Simulation summary

formula, space group, system, method, remark, result
ordered NaTa0.5Nb0.5O3, "R-3, No. 148", -, HSE06@PBE, -, calculated bandgap energy 4.11 eV
GeSb2SeTe3, -, "two-dimensional structure, +4% biaxial strain in its plane", optB88-vdW, without LO-TO splitting, ω_max(Γ) 158 1/cm